bare Ru(0001) versus amorphous HfO2 with 6.7 OH per nm², initial uptake of tetrakis(dimethylamido)hafnium after the inhibitor 3-hexyne (100 Pa; a full layer wherever it stays), precursor at 10 Pa
functional: transition-state theory on r2SCAN+rVV10 (no better than guessing on published processes)
remark: this method missed its lab check on sticking probabilities; first steps on ideal surfaces, not a film's selectivity; one patch of a glass that a learned potential made; this approach missed its lab check on selectivity; uptake on Ru(0001) is rough
orders of magnitude by which uptake on Ru(0001) is faster than on HfO2 at 150 °C: -21.5
orders of magnitude by which uptake on Ru(0001) is faster than on HfO2 at 250 °C: -19.5
orders of magnitude by which uptake on Ru(0001) is faster than on HfO2 at 350 °C: -18.0